O$_{\mathrm{P}}$ in Ga$_3$Al$_2$P$_3$S$_3$ (space group Pmm2, orthorhombic) (Wyckoff site 2g, x = 0, y = 0.17, z = 0.24) was studied in hybrid DFT (HSE06) (remark: further charges may be stable), where its (-1/+1) thermodynamic transition level above the valence band edge equals 1.47 eV and its (-1/+1) thermodynamic transition level below the conduction band edge equals 1.21 eV.
the Mg-Ir-Al compound Mg$_2$Ir$_2$Al (space group Immm, orthorhombic) was studied in DFT (r2SCAN), where its EFG tensor eigenvalue V$_{zz}$ for Ir equals -41.9 ×10²¹ V/m² and its η$_Q$(Ir) equals 0.18.
ZrNb(PO$_4$)$_3$ (space group R3c, rhombohedral) (T = 300 K) was studied in DFT (r2SCAN), where its κ$_{lat}$ (a axis) equals 1.7 W/m·K, its b-axis lattice thermal conductivity equals 1.7 W/m·K and its lattice thermal conductivity along [001] equals 1.4 W/m·K.
Within DFT (r2SCAN), ordered LaGe$_{0.5}$Si$_{0.5}$ (space group C2/m, monoclinic) is found to have an E$_f$ of -0.87 eV per atom.
Within DFT (r2SCAN), the Ca-Au-Ga compound CaAuGa$_5$ (space group P4/mmm, tetragonal) is found to have an EFG tensor eigenvalue V$_{zz}$ for Au of 2.51 ×10²¹ V/m² and a η$_Q$(Au) of 0.00.
Within DFT (r2SCAN), the 193Ir Mössbauer spectrum of W-Ir-Zn compound WIr$_2$Zn$_2$ (space group Cmmm, orthorhombic) is found to have an Ir Mössbauer ΔE$_Q$ of 2.02 mm/s, an EFG tensor eigenvalue V$_{zz}$ for Ir of 12.9 ×10²¹ V/m² and a η$_Q$(Ir) of 0.30.
Within DFT (r2SCAN), the Rh-Zr-In compound Rh$_2$ZrIn (space group Fm-3m, cubic) is found to have a Curie point of 65 K, a magnetic ordering temperature in the mean-field approximation of 84 K, a Curie-Weiss temperature θ$_{CW}$ of 84 K and a magnon energy bandwidth of 366 meV.
Within DFT (r2SCAN), the 197Au Mössbauer spectrum of Mg-Rh-Au compound MgRhAu$_2$ (space group P4/mmm, tetragonal) is found to have an Au Mössbauer ΔE$_Q$ of 1.65 mm/s, an EFG tensor eigenvalue V$_{zz}$ for Au of 15.2 ×10²¹ V/m² and a η$_Q$(Au) of 0.36.
Within DFT (r2SCAN), FeAlO3 (space group Pnma) is found to have an AFM–PM transition temperature T$_N$ of 250 K, a magnetic ordering temperature in the mean-field approximation of 411 K, a Curie-Weiss temperature θ$_{CW}$ of -524 K, a magnon energy bandwidth of 47 meV, a spin-wave velocity along the fastest direction of 14 km s⁻¹ and a lowest magnon propagation speed of 10 km s⁻¹.
Sc2Cr2C3 (space group C2/m) was studied in DFT (r2SCAN), where its mean Cr spin moment together with the spin it induces in its surroundings equals 0.51 μ_B.
Within DFT (r2SCAN), the 197Au Mössbauer spectrum of Ag-Au-Bi compound Ag$_2$Au$_2$Bi (space group C2/m, monoclinic) is found to have an Au Mössbauer ΔE$_Q$ of -0.47 mm/s, an EFG tensor eigenvalue V$_{zz}$ for Au of -4.46 ×10²¹ V/m² and a η$_Q$(Au) of 0.04.
Y6MnTe2 (space group P-62m) was studied in r²SCAN with spin–orbit coupling, where its m$_L$(Mn) with spins along the c direction equals 0.004 μ_B and its m$_{orb}$(Mn) for M ∥ a equals 0.002 μ_B.
The 197Au Mössbauer spectrum of Y-Au-Zn compound Y$_2$AuZn (space group P4/mmm, tetragonal) was studied in DFT (r2SCAN), where its Au Mössbauer ΔE$_Q$ equals -0.95 mm/s, its EFG tensor eigenvalue V$_{zz}$ for Au equals -8.92 ×10²¹ V/m² and its η$_Q$(Au) equals 0.00.
Nb$_{\mathrm{Ti}}$ in normal spinel magnesium orthotitanate was studied in r²SCAN with HSE06 band edges, where its (0/+1) thermodynamic transition level above the valence band edge equals 5.14 eV, its (0/+1) thermodynamic transition level below the conduction band edge equals 1.16 eV and its (-1/0) thermodynamic transition level below the conduction band edge equals 0.43 eV.
the barium iridium indium nitride Ba$_2$IrInN (space group P4/mmm, tetragonal) was studied in r²SCAN+rVV10, where its η$_Q$(N) equals 0.03.
the Co-Ga compound Co$_2$Ga (space group Pnma, orthorhombic) was studied in r²SCAN with spin–orbit coupling, where its magnetocrystalline anisotropy K equals 0.24 MJ/m³, its E$_{MCA}$ equals 0.027 meV per magnetic atom, its μ₀H_a equals 0.61 T, its hardness parameter κ equals 0.56 and its upper bound on (BH)_max equals 192 kJ/m³.